Simulation summary

compound	case	method	remark	E_TS − E_IS, with the adsorbed reactant as initial state [eV]	energy of the activated complex relative to the reactant in the gas phase [eV]
the reaction Al(CH3)3* → Al(CH3)2* + CH3* on Rh(111) precovered with 7.0 CH3 per nm²	1.01 nm² cell	optB88-vdW//rev-vdW-DF2	the same calculation in rev-vdW-DF2 missed its lab check on clean surfaces' barriers; the saddle has no imaginary mode on a rigid slab; the saddle is mainly another motion than the bond's breaking	0.81	-0.01